Computed values

According to r2SCAN meta-GGA, tetragonal Ca<sub>2</sub>ScPt<sub>7</sub>Si<sub>3</sub> (I-4m2) has a C<sub>11</sub> of 219 GPa, a C<sub>12</sub> of 125 GPa, a C<sub>13</sub> of 117 GPa, a C<sub>33</sub> of 223 GPa, a C<sub>44</sub> of 56.4 GPa and a C<sub>66</sub> of 75.7 GPa.
At the r2SCAN meta-GGA level, YNiGa2 (Cmcm) shows a mean Bader charge on yttrium atoms of 1.63 e, a mean Bader charge on nickel atoms of -0.88 e and a mean Bader charge on gallium atoms of -0.38 e.
According to r²SCAN + SOC, monoclinic Sr<sub>2</sub>CdO<sub>2</sub>Br<sub>2</sub> (C2/m) has a valence-band spin splitting of 0.00 meV, a valence-band spin-splitting coefficient α of 0.00 eV Å, a spin splitting of the conduction band of 0.00 meV and a conduction-band spin-splitting coefficient α of 0.00 eV Å.
At the r2SCAN meta-GGA level, trigonal NaNi<sub>2</sub>S<sub>3</sub> (P-3m1) shows a Ni–S nearest-neighbor distance of 2.19 Å and a Na–S nearest-neighbor distance of 2.94 Å.
According to r2SCAN meta-GGA, Ti3Au5 (P4/mmm) has a DOS at E<sub>F</sub> with SOC of 0.57 per eV per atom.
At the r²SCAN+U level, Cs2Cu2P6O18·8H2O (P-1) shows a 5p-projected electron count per Cs site in the occupied bands of 6.0, a band center ε_5p − E<sub>VBM</sub> of occupied Cs states of -5.74 eV, a 3d-projected electron count per Cu site in the occupied bands of 9.2, a band center ε_3d − E<sub>VBM</sub> of occupied Cu states of -2.85 eV, a 1s-projected electron count per H site in the occupied bands of 0.4 and a band center ε_1s − E<sub>VBM</sub> of occupied H states of -6.86 eV.
According to r²SCAN+rVV10, hexagonal Sr<sub>2</sub>CuAgSb<sub>2</sub> (P-6m2) has a shear modulus of 35.0 GPa, an elastic modulus of 85.9 GPa, a ν of 0.23, a crystal density of 6.06 g/cm3, a hydrostatic bulk modulus of 48.6 GPa and a universal anisotropy index (5G_V/G<sub>R</sub> + K<sub>V</sub>/K<sub>R</sub> − 6) of 0.41.
According to r²SCAN+rVV10, tetragonal RbPbIBr<sub>2</sub> (P4/mbm) has a magnitude of C<sub>Q</sub>(Br) of 132 MHz and a max. NQR freq. (Br) of 66.2 MHz.
At the r2SCAN meta-GGA level, tetragonal HfRhCuZn (I-4m2) shows a 3d-projected electron count per Zn site in the occupied bands of 9.9 and a normalized first moment of the occupied Zn 3d projected density of states about E<sub>F</sub> of -7.68 eV.
According to r2SCAN meta-GGA, tetragonal Sc<sub>2</sub>IrPt (P4/mmm) has a theoretical electronic band gap of 0.00 eV.
At the HSE06 hybrid DFT level, Hf3Te4S2 (P3m1) shows a theoretical band-gap energy (incl. SOC) of 0.00 eV.
At the r2SCAN meta-GGA level, tetragonal Y<sub>2</sub>CoIr<sub>4</sub>Si<sub>3</sub> (P-4m2) shows a magnetic moment of 0.20 μ_B/atom.
According to r²SCAN+rVV10, tetragonal AgInI<sub>4</sub> (I-4) has a V<sub>zz</sub> at the Ag nucleus of 0.33 ×10²¹ V/m², a η of the EFG at Ag of 0.00, a V<sub>zz</sub> at the In nucleus of 1.13 ×10²¹ V/m², a η of the EFG at In of 0.00, a magnitude of C<sub>Q</sub>(In) of 21.1 MHz and a max. NQR freq. (In) of 3.51 MHz.
At the r²SCAN+U+rVV10 level, monoclinic Rb<sub>2</sub>NiHCl<sub>6</sub> (C2/m) shows a convex hull distance ΔE<sub>hull</sub> of 78 meV atom⁻¹ and a crystal density of 3.13 g/cm3.
According to r²SCAN+rVV10, tetragonal BaInAlTe<sub>4</sub> (P4/nbm) has an electron band mass of 0.26 m_0.
At the r2SCAN meta-GGA level, tetragonal VCo<sub>2</sub>Zn (P4/mmm) shows a B<sub>0</sub> of 177 GPa.
At the r2SCAN meta-GGA level, monoclinic Ca<sub>2</sub>Rh<sub>2</sub>Sb (C2/c) shows an interband ε<sub>2</sub> at 3 eV of 9.5 and an interband ε<sub>2</sub> at 5 eV of 5.6.
At the r²SCAN+U level, monoclinic Sr<sub>2</sub>W<sub>3</sub>O<sub>10</sub> (C2/m) shows an energy offset ΔE to the next same-spin valence band of 0.67 eV.
According to r²SCAN+rVV10, trigonal RhSF (P3m1) has a mean Bader atomic volume of rhodium of 13.9 Å^3, a mean Bader atomic volume of sulfur of 18.5 Å^3 and a mean Bader atomic volume of fluorine of 12.3 Å^3.
At the r2SCAN meta-GGA level, tetragonal Mg<sub>3</sub>Pt<sub>12</sub>Al (P4/mmm) shows a volume per atom of 15.0 Å³ per atom.
At the r2SCAN meta-GGA level, hexagonal Sm<sub>3</sub>WO<sub>6</sub>(BO<sub>3</sub>) (P6<sub>3</sub>) shows a 2p-projected electron count per O site in the occupied bands of 4.9 and a band center ε_2p − E<sub>VBM</sub> of occupied O states of -2.03 eV.
At the r²SCAN+U level, TlIn2NpCl6 (C2/m) shows a net magnetization of 0.13 T.
At the r²SCAN+U level, CaMnO2 (Fd-3m) shows a theoretical electronic band gap of 3.06 eV.
At the r2SCAN meta-GGA level, tetragonal Pd<sub>4</sub>Pt<sub>4</sub>Au (I4/mmm) shows an interband ε<sub>2</sub> at 3 eV of 11 and an interband ε<sub>2</sub> at 5 eV of 4.5.
According to r²SCAN+rVV10, monoclinic C<sub>2</sub>H<sub>4</sub>N<sub>5</sub>NaO<sub>6</sub> (C2/c) has a 1s-projected electron count per H site in the occupied bands of 0.4 and a band center ε_1s − E<sub>VBM</sub> of occupied H states of -5.61 eV.
At the r2SCAN meta-GGA level, tetragonal Sm<sub>3</sub>Si<sub>6</sub>N<sub>11</sub> (P4bm) shows an electron band mass of 2.80 m_0.
According to r2SCAN meta-GGA, YAcNpO6 (P-31c) has an electron effective mass in the ab plane of 28 m_0.
At the r2SCAN meta-GGA level, hexagonal CeCoSnH<sub>2</sub> (P6<sub>3</sub>/mmc) shows a bulk resistivity times mean free path along the axis where the product is largest of 23.9 ×10⁻¹⁶ Ω m².
At the r2SCAN meta-GGA level, YScMg6 (P4/mmm) shows a formation energy per atom of -0.06 eV/atom.
According to r2SCAN meta-GGA, Ti5PdPt4 (P4/mmm) has an unscreened plasma frequency of 4.85 eV, a Fermi velocity v<sub>F</sub> (rms) of 4.75 ×10⁵ m/s, a resistivity–mean free path product (ρλ) of 10.5 ×10⁻¹⁶ Ω m², a lowest Drude plasma frequency of 4.73 eV, a maximum plasma energy ħω_p of 5.09 eV and a resistivity scaling figure of merit ρλ for the best axis of 10.4 ×10⁻¹⁶ Ω m².
According to r²SCAN+rVV10, rhombohedral BaIn<sub>2</sub>P<sub>2</sub> (R-3m) has an electron band mass of 0.21 m_0.
According to HSE06 hybrid DFT, cubic CuVO<sub>3</sub> (Im-3) has a largest unsigned sphere-projected magnetic moment among vanadium sites of 0.75 μ_B and a largest unsigned sphere-projected magnetic moment among copper sites of 0.70 μ_B.